Calculated properties

formula, symmetry, case, functional, remark, result
"hydroxylated monoclinic-phase HfO₂ (1̄11), OH site density 2.3 per nm² terminal plus 2.3 per nm² bridging", -, "reaction O-H* + Sb(NMe2)3 → O-Sb(NMe2)2* + HNMe2 (first ligand exchange), surface supercell of 1.31 nm²", r2SCAN+rVV10, -, Bader charge of the reacting O atom at the transition state -1.32 e; Bader charge of the reacting H atom at the transition state 0.57 e; Bader charge of the reacting Sb atom at the transition state 1.65 e; Bader charge of the reacting N atom at the transition state -1.20 e
"m-ZrO₂(1̄11) surface, modified from bare by replacing O with 2 F (6.8 nm⁻²)", -, "recoil ejection of ZrF from the surface, ZrF (bridging ligands included) kicked normal to and out of the surface, 4 Zr-O, 3 Zr-F and 1 F-Zr bonds to the surface, Zr lying 2.95 Å below the top atom, 1.33 nm² lateral cell, 0 K", HSE06 on r2SCAN geometries, not checked against measurements, frozen-atom removal energy (to take neutral ZrF far away with every atom frozen) 19.99 eV
osmium (Os), "P6₃/mmc, no. 194", "free-standing (0001) nanofilm (thickness 0.65 nm), slab of 3 atomic layers, ordered O adlayer (7.7 atoms/nm²) on the top surface, 300 K, transport along [11̄00]", RPBE on rescaled r2SCAN geometries, not checked against measurements, ballistic conductance per width (Fermi level shifted by -0.2 eV) 9.53 G₀/nm; ballistic conductance per width (Fermi level shifted by -0.1 eV) 9.25 G₀/nm; ballistic conductance per width (Fermi level shifted by +0.1 eV) 9.04 G₀/nm; ballistic conductance per width (Fermi level shifted by +0.2 eV) 8.65 G₀/nm
interstitial Sn in Si-rich a-SiN:H (13 at.% H), -, "net charge 0, mean of per-cell minimum-energy sites", r²SCAN, not checked against measurements; the glass is a bond-switching model, solution energy (against bulk Sn) 1.52 eV; solution energy (against a free Sn atom) -1.61 eV
HfO₂/SiO₂ on a (001)-oriented silicon substrate, -, Hf atom (bonded to 4 O at 1.99 to 2.30 Å and 1 Hf at 3.37 Å; 1.8 Å from the defect's centre; 4.6 Å into the amorphous HfO2 from the SiO2/HfO2 interface nearest the channel's upper face) at an O vacancy (charge 0; 4.5 Å into the amorphous HfO2 from the SiO2/HfO2 interface nearest the channel's upper face) in a stack, PBEsol ΔSCF on HSE06 geometries, "atoms' shifts narrowly missed their lab check; one small model of the interface; without the defect, a final state kept from drawing electrons into an empty level; a final state kept from drawing electrons into an empty level; the frozen core made Hf's shifts 21% too large in test molecules", core-level Hf 4f binding-energy shift (relative to the same atom without the defect) -0.80 eV; initial-state part of the Hf 4f shift (relative to the same atom without the defect) -0.45 eV; final-state (screening) part of the Hf 4f shift (relative to the same atom without the defect) -0.35 eV
oxygen vacancy near the GeO₂/Ge(110) interface, -, "site in the amorphous GeO₂ film, 5.2 Å off interface 1, CN = 2 (Ge)", TASK, one site in one model; a charge may be bound only by the small cell; the same calculation in HSE06 missed its lab check, transition level above valence band of Ge (0/-2) 0.67 eV
reaction Ni(CH2CHCH2)Cp(g) + 3 SiH3N(CH3)2(g) → NiSi2(s) + CpH(g) + SiH3CH2CHCH2(g) + 3 HN(CH3)2(g) + H2(g), -, -, rev-vdW-DF2, "this method missed its lab check, putting depositions too far uphill", electronic reaction energy -1.39 eV; reaction free energy with each gas at 1 bar (200 °C) -2.37 eV; reaction free energy with each gas at 1 bar (300 °C) -2.62 eV; reaction free energy with each gas at 1 bar (400 °C) -2.86 eV
Bi-doped Σ19(331)[11̄0] symmetric tilt GB of fcc Cu, -, one impurity atom per 1.11 nm², RPBE, only its sign in r2SCAN was checked against measurements, Rice-Wang change in the work of separation per solute atom (negative if embrittling) (solute at its most stable site on either fracture surface) -1.76 eV
zinc-blende gallium arsenide, "F4̄3m, no. 216", "complex of N substituting for As and O substituting for As, charge +1, Cs symmetry, local vibrational mode: the highest of 6, mainly a stretch of Ga-N", r²SCAN, -, isotope shift of the harmonic wavenumber (¹⁵N in place of ¹⁴N at the defect's N) -16.3 cm-1
amorphous In-Ga oxide (In:Ga = 2:1), -, "O atom (bonded to 2 In and 1 Ga; 2.65 Å from the defect) at an O vacancy (charge +2; the missing O was bonded to 1 In and 2 Ga; nearest metals Ga at 2.1 Å, In at 2.2 Å, Ga at 2.6 Å, Ga at 2.8 Å and In at 3.6 Å)", r²SCAN, "not checked against measurements; a learned potential made the glass; includes a lasting rearrangement of the glass; without the cell's charged background, about 0.2 eV higher per unit of positive charge; with the core hole its sign may differ", initial-state O 1s binding-energy shift (relative to its element's mean in the defect-free film) -0.10 eV; initial-state O 1s binding-energy shift (relative to the same atom without the defect) 0.46 eV
bare Ir(111), -, "C atom (in C7H9; bonded to 2 H and 2 C) of the adsorbed product of the step Ru(EtCp)2 → Ru(EtCp)* + EtCp*, coverage 0.98 per nm²", r2SCAN+rVV10, the product may have lower forms, bond length C-H 1.10 Å; shortest bond length C-C 1.51 Å; longest bond length C-C 1.52 Å; height above the adsorbate-free surface's top heavy atom 3.0 Å
α-cristobalite SiO2(101) with 4.9 single silanols per nm², -, "band of the rock of CH3 bonded to C (mixed with the C-C stretch of CH3 bonded to C; the 3rd highest in wavenumber of 3 such; one mode per cell) at the reacting site after the step O-H* + SiMe3(NEt2) → O-SiMe2(NEt2)* + CH4, 1.6 nm² cell", r2SCAN+rVV10, such values missed their lab check in r2SCAN+rVV10; the product may have lower forms, harmonic wavenumber 1090 cm-1
transition state of the gas-phase reaction Ru(cyclo[CHCHCHCHN])(EtCp) + SiH(OSiH3)3 → RuH(cyclo[CHCHCHCHN]) + Si(OSiH3)3(cyclo[C(CH2CH3)CHCHCHCH]), -, "singlet path, step 2 of 2; second reactant: a molecular model of a hydride; surface modeled: silica", ωB97X-D3(BJ), -, Si-C distance (bond that the reaction forms) 2.00 Å; Si-C Mayer bond order (bond that the reaction forms) 0.72
4H-silicon carbide, -, "complex of a N interstitial defect and a N interstitial defect, lowest-energy configuration for each charge state", DD-r2SCAN, not checked against measurements, lowest principal value of the elastic dipole (positive if it expands the crystal) (charge 0) 9.8 eV; middle principal value of the elastic dipole (positive if it expands the crystal) (charge 0) 17.9 eV; highest principal value of the elastic dipole (positive if it expands the crystal) (charge 0) 53.5 eV
rutile tin dioxide, -, "Pd substituting for Sn, charge +1, spin 1/2, about C2v symmetry, nucleus: Sn with 6 O at 2.06 to 2.09 Å, 4.87 Å from the atom with the most spin, mean of 4 alike", PBEsol on HSE06 geometries, the isotropic part lacks core polarization, isotropic ¹¹⁹Sn hyperfine coupling a 11.0 MHz; axial ¹¹⁹Sn hyperfine coupling b (A∥ = a + 2b) -0.11 MHz
O vacancy with 2 N in place of 2 O beside it near the interface of Al2O3 on As-terminated In0.5Ga0.5As(001), -, "1.0 Å into amorphous Al₂O₃ from interface 1, the upper As-terminated In₀.₅Ga₀.₅As(001) face against Al₂O₃", HSE, one site in one model; its depth differs with its charge, net spin moment (charge state 0) 0.00 μB
wurtzite zinc oxide, -, "complex of Cu substituting for Zn and Si substituting for Zn, lowest-energy configuration for each charge state", HSE, a doubtful electronic state; not checked against measurements, "relaxation volume (charge +2, Fermi level at the valence band top) 1.5 Å³; relaxation volume (charge +2, Fermi level at the conduction band bottom) 6.7 Å³; slope of the formation energy with tensile biaxial strain in the (001) plane (charge +2, Fermi level at the valence band top) -85 meV/%; slope of the formation energy with tensile strain under uniaxial stress along [100] (charge +2, Fermi level at the valence band top, minimum over orientations) -30 meV/%; slope of the formation energy with tensile strain under uniaxial stress along [100] (charge +2, Fermi level at the valence band top, maximum over orientations) -12 meV/%"
tantalum nitride (TaN), "P6̄m2, no. 187", "Cl bound to the Ta vacancy, Cl adjacent to 6 N and 7 Ta, including the cost of creating the vacancy, HCl as Cl source with H₂ as by-product, elemental reservoir for the removed Ta", r²SCAN, not checked against measurements, solution energy (without zero-point energy) 8.07 eV; solution energy (with zero-point energy) 8.07 eV
NiCp(NO) adsorbed on Ni-terminated δ-Ni2Si(100) (axes b < a < c) precovered with 15.3 Si per nm², -, 1.05 nm² cell, r2SCAN+rVV10//rev-vdW-DF2, "the same calculation in rev-vdW-DF2 missed its lab check on clean surfaces; an adsorbate's ring lies on the surface, and has nearly left its metal; it binds differently on the clean surface", change in adsorption energy from the clean surface (positive if weaker) 0.44 eV
aqueous cleavage of the B-O bond of B(OH)F-OSi(OH)3 (a cluster model of borosilicate glass) by HO2⁻ (keeping its O-O bond), -, "microsolvated by 3 extra waters, 1 mol/L etchant, associative route", ωB97M-V/SMD//B3LYP-D4, this method missed its lab check; the change with temperature is unreliable, "Gibbs energy barrier at 80 °C (largest rise from the reactants or any minimum reached first) 80.1 kJ/mol; log10 of the Eyring rate per bond in s⁻¹ (80 °C, 1 mol/L of etchant) 1.0"
F–Si(100)(2×1) with one Si–F bond per dimer atom, -, "F atom (in CF2; bonded to C; one of 2 alike) of reacted CF2 (inserted into a surface Si-Si bond), areal coverage of 0.85 per square nanometer", r2SCAN+rVV10, other products may be lower, bond length F-C 1.39 Å; height above the adsorbate-free surface's top heavy atom 0.3 Å
RhH(PF3)4 adsorbed on Rh(111) precovered with 5.7 NH per nm², -, 1.57 nm² cell, RPBE//rev-vdW-DF2, the same calculation in rev-vdW-DF2 missed its lab check on clean surfaces; an adsorbed state may be short-lived; it binds differently on the clean surface, change in adsorption energy from the clean surface (positive if weaker) 0.54 eV
bare Ru(0001) slab, -, "C atom (bonded to 2 H and 2 C, and to Ru of the surface) of intact adsorbed CpH, areal coverage of 0.99 per square nanometer", r2SCAN ΔSCF on r2SCAN+rVV10 geometries, "its lab check passed, but had no case like this", "core-level C 1s binding energy (from the Fermi level, calibrated to one measured line) 284.78 eV"
isolated Al adatom on Au(111) under 3% biaxial compressive strain, -, -, transition-state theory on PBEsol with r2SCAN+rVV10's prefactor, "not checked against measurements; only a scale, as the barrier is under 3 kT", rate per path of hopping in the easiest direction (250 °C) 3.2e+11 s⁻¹; rate per path of hopping in the easiest direction (400 °C) 5.5e+11 s⁻¹
wurtzite aluminum nitride, "P6₃mc, no. 186", "complex of Ca substituting for Al and Ca substituting for Al, charge 0, spin 1, about C1 symmetry, nucleus: N with 3 Al at 1.90 to 1.95 Å and 1 Ca at 2.19 Å, 3.4 Å from the atom with the most spin", HSE, -, principal ¹⁴N hyperfine value (smallest in size) -5.58 MHz; principal ¹⁴N hyperfine value (middle in size) -5.71 MHz; principal ¹⁴N hyperfine value (largest in size) 47.5 MHz; core-polarization part of the isotropic ¹⁴N hyperfine coupling -17.6 MHz
gaseous TiCl3(OCH2CF3), -, "name: trichloro(2,2,2-trifluoroethoxo)titanium", binary-encounter-Bethe (BEB) theory on G0W0 levels//ωB97X-D3(BJ), not checked against measurements, total electron-impact ionization cross section at 12 eV 0.0776 Å²; total electron-impact ionization cross section at 15 eV 2.00 Å²; total electron-impact ionization cross section at 20 eV 6.36 Å²; total electron-impact ionization cross section at 30 eV 13.3 Å²; total electron-impact ionization cross section at 50 eV 19.6 Å²; total electron-impact ionization cross section at 70 eV 21.5 Å²
wurtzite Al₀.₆₇Sc₀.₃₃N(0001) film sandwiched between two W(110) electrodes under short-circuit boundary conditions, -, "8 cation planes thick, ordered alloy with zigzag chains of the rarer cation, bcc W strained to fit the film, abrupt single-domain model, with 1/3 N removed for each outermost cation at its top interface, polarized away from the top interface", r2SCAN+rVV10, not checked against measurements, out-of-plane zero-field polarization of the structure in the film's middle (counted from the layered hexagonal structure) 109.3 μC/cm²; electric displacement field in the film's middle 110.8 μC/cm²; out-of-plane strain in the film's middle (relative to the bulk at the same in-plane lattice) 0.4 %; mean out-of-plane polar cation-anion offset in the bulk 0.50 Å
hafnium silicate (HfSiO₄), "I4₁/amd, no. 141", "complex of F substituting for O and Ti substituting for Hf, Cs-symmetric defect, net charge -1", HSE06 at r2SCAN's lattice, -, bond length F-Si (at the defect) 1.639 Å
molybdenum (Mo), "Im3̄m, no. 229", "Al_Mo-H_i pair, supercell, N_sites = 108", r²SCAN, "not checked against measurements; only an order of magnitude, with no vibrational entropy", "log10 of the equilibrium pairing constant (the pairs' concentration over the product of the lone atoms', all per host atom, in dilute solution at 100 °C) 2.2; log10 of the equilibrium pairing constant (the pairs' concentration over the product of the lone atoms', all per host atom, in dilute solution at 400 °C) 1.8"
Nb_5/TiC(100) (clean surface), -, "most stable cluster geometry obtained, surface reaction not included", RPBE, the same calculation in r2SCAN+rVV10 missed its lab check; rests on an intact structure that is metastable against reacting with the surface, energy to split into adsorbed clusters of 3 and 2 atoms 1.43 eV
"Ge(111), with one Br on each top Ge atom", -, "etch step (*Ge)3GeBr + HF(g) → (*Ge)3GeF + HBr(g) (HF replacing Br), 1.25 nm² cell", r2SCAN+rVV10, -, Ge-F distance at the transition state (a bond that the reaction forms) 1.98 Å; Br-H distance at the transition state (a bond that the reaction forms) 1.58 Å; F-H distance at the transition state (a bond that the reaction breaks) 1.26 Å; Ge-Br distance at the transition state (a bond that the reaction breaks) 2.91 Å; lower bound on the transition state's imaginary frequency 394 cm-1
reaction AlH2(N(CH3)3)* → AlH(N(CH3)3)* + H* on Al/Cu-terminated θ-CuAl2(101), -, -, harmonic transition-state theory on RPBE//rev-vdW-DF2, -, "log10 of the forward rate constant in s⁻¹ (200 °C) 11.1; log10 of the forward rate constant in s⁻¹ (300 °C) 11.4; log10 of the forward rate constant in s⁻¹ (400 °C) 11.7; log10 of the backward rate constant in s⁻¹ (300 °C, per site at unit coverages) 9.6"